* tetragonal ZnGa9Al2 [P4/mmm, tetragonal]: DFT-r2SCAN number of electrons in occupied 3p states per Al atom 1.9, occupied Al 3p band center relative to the Fermi level -4.39 eV
* tetragonal Zr2CuAs3 [P-4m2, tetragonal]: DFT-r2SCAN L* value 74, a* coordinate in CIELAB color space 1, CIELAB b* 10, CIELAB chroma C* 10
* cubic Ra2ScPaO6 [Fm-3m, cubic]: DFT-r2SCAN number of electrons in occupied 2p states per O atom 4.9, centre of gravity of the occupied O 2p states with respect to the top of the valence band -1.60 eV
* monoclinic La2YGe2 [C2/m, monoclinic]: DFT-r2SCAN nearest-neighbour Ge–Ge distance 2.64 Å, nearest-neighbour Y–Ge distance 2.90 Å, nearest-neighbour La–Ge distance 3.20 Å